First-principles data

TlBiF6 in P-6m2 / DFT-r2SCAN / crystal density: 8.91 g/cc / cohesive energy E<sub>c</sub>: 3.44 eV/atom
Pd<sub>2</sub>NiO<sub>4</sub> in Fd-3m, no. 227 / DFT-r2SCAN / site magnetic moment (max.): 1.46 μ_B / J<sub>s</sub>: 0.00 T / absolute value of the spin polarization at E<sub>F</sub>: 99 %
Li<sub>5</sub>Te<sub>2</sub>Br in P3m1, no. 156 / HSEsol / cell volume per atom: 23.2 Å³ per atom
manganese tungstate in No. 13 / r2SCAN+U / magnetic moment: 0.00 μB/atom